Crystal  Space group  Case  Theory  Remark  Result
ordered Ge0.5Sn0.5O2  P21, #4  -  PBE  -  D_calc 3.595 g/cc; average nearest-neighbor distance 1.792 Å; lattice parameter a 5.417 Å; unit cell dimension b 9.144 Å; lattice parameter c 5.449 Å; β (conventional cell) 119.1 °
MgSnO2  Ama2, #40  -  PBE  -  heat of formation -1.82 eV atom⁻¹
tetragonal KSbF6  P42/mcm, #132  -  WC  -  me* 1.14 m₀
AlBSb2  -  sheet  HSE06  -  calculated minimum direct energy gap 1.540 eV
PtPd2NiSi4  Pm, #6  under biaxial strain of -1.5% in the (001) plane  PBEsol  -  longest Si bond length in the first coordination shell 2.798 Å; (001) out-of-plane strain 1.641 %
HfTe2  -  sheet  LDA  -  lattice parameter a 3.843 Å; average nearest-neighbor distance 2.841 Å; z_max − z_min of the atomic positions 3.549 Å
LiCaSn2  F-43m, #216  -  PBEsol  -  DOS within ~0.2 eV of EF 0.460 states/eV per atom; average Fermi velocity 5.628 10⁵ m/s
Sr2NCl  R-3m  +1% biaxial strain in the (0001) plane  HSE06@PBE  -  calculated minimum direct energy gap 3.026 eV
ZrPtS4  C2/m, #12  -  LDA  -  me* 0.89 m₀
LuSc2N3  Immm, #71  under uniaxial strain of +1.6% in the [001] direction  PBE  -  longest N bond length in the first coordination shell 2.356 Å; mean transverse strain ε_trans -0.282 %
In4SbN3  P-43m, #215  -  SevenNet-l3i5 (machine-learned potential)  -  bulk modulus B 90 GPa
In2CS  P3m1, #156  under biaxial strain of +1% in the (0001) plane  MACE-MPA-0 (machine-learned potential)  without LO-TO splitting  top zone-centre optical mode 440 1/cm
ordered Ga0.25Al0.75N  Cc, #9  -  PBEsol  -  D_calc 4.014 g/cc; average nearest-neighbor distance 1.896 Å; lattice parameter a 6.257 Å; unit cell dimension b 10.84 Å; lattice parameter c 5.933 Å; β (conventional cell) 121.8 °
L12 Fe3Pd  Pm-3m, #221  -  PBEsol  doubtful  average Fermi velocity 2.933 10⁵ m/s
ZrSi3C2Ge2  P3m1, #156  -  rev-vdW-DF2  -  mean atomic volume 15.6 Å^3/atom
W3Ni  Pm-3m, #221  -  MACE-MPA-0 (machine-learned potential)  -  minimum optical phonon frequency ω_min at the Γ point (imaginary modes negative) 96.00 1/cm
Mg2Pt3Zn  R-3m, #166  -  PBE  -  mean atomic volume 16.9 Å^3/atom
ordered HfGe0.5Si0.5O4  I-4, #82  -  mBJ  -  me* 1.51 m₀
AgLiNb2O6  R3, #146  same cell size and shape as NaLiNb2O6  PBE  doubtful  me* 1.79 m₀
CuO  -  sheet  PBE  -  DOS within ~0.2 eV of EF 0.491 states/eV per atom
ordered InP0.5As0.5  P-4m2, #115  +1.2% [110]/[001] shear strain  PET-OMAD-S (machine-learned potential)  -  minimum optical phonon frequency ω_min at the Γ point (imaginary modes negative) 57.80 1/cm
In3Al2GaO6  -  sheet  HSE06@PBE  -  calculated energy gap 1.48 eV
CuAu-ordered GaP0.5As0.5  P-4m2, #115  -  GFN1-xTB (tight binding)  -  minimum optical phonon frequency ω_min at the Γ point (imaginary modes negative) 75.92 1/cm
PtNiGeSi  Pmn21, #31  under uniaxial strain of +1.5% in the [010] direction  PBEsol  -  DOS within ~0.2 eV of EF 0.297 states/eV per atom; energy difference ΔE with respect to the unstrained lattice 0.853 meV atom⁻¹; uniaxial stress σ (positive in tension) 1.535 GPa
PbZrO2Se  P4/mmm, #123  external pressure of 15 GPa  PBE  doubtful: the cell may not be fully relaxed  lattice parameter a 4.056 Å; lattice parameter c 5.174 Å; D_calc 7.986 g/cc; average nearest-neighbor distance 2.307 Å; shortest O–neighbor distance in the first coordination shell 2.028 Å; longest O bond length in the first coordination shell 2.029 Å
In4AlN2As3  R3m, #160  -  PET-OMAD-S (machine-learned potential)  -  single-crystal elastic constant C11 49.27 GPa; single-crystal elastic constant C12 98.71 GPa; single-crystal elastic constant C13 52.91 GPa; single-crystal elastic constant C33 153.8 GPa; single-crystal elastic constant C44 19.99 GPa
Sb2POCl  P4/nmm, #129  -  PBEsol  -  heat of formation -0.65 eV atom⁻¹
HfTi2NbN4  P2/m, #10  -  PET-MAD-S 1.6 (machine-learned potential)  -  modulus of rigidity (Hill average) 130.2 GPa; VRH Young's modulus 331.9 GPa; polycrystalline Poisson's ratio ν (Hill average) 0.275; isotropic aggregate VP 7.029 km/s; polycrystalline transverse sound velocity 3.918 km/s; Debye temperature from elastic wave velocities 595.9 K
zircon LuVO4  -  -  r2SCAN  -  minimum optical phonon frequency ω_min at the Γ point (imaginary modes negative) 96.93 1/cm
W4Mo3  Fmm2, #42  under uniaxial strain of +2% in the [010] direction  PET-MAD-S 1.6 (machine-learned potential)  -  energy difference ΔE with respect to the unstrained lattice 5.624 meV atom⁻¹; uniaxial stress σ (positive in tension) 5.679 GPa
MgZnO2  R-3m  -1.2% biaxial strain in the (0001) plane  optB88-vdW  -  energy difference ΔE with respect to the unstrained lattice 3.288 meV atom⁻¹; half-trace of the in-plane stress tensor (compression negative) -4.228 GPa
MgGeN2  P-6m2, #187  -  LDA  doubtful  average Fermi velocity 1.998 10⁵ m/s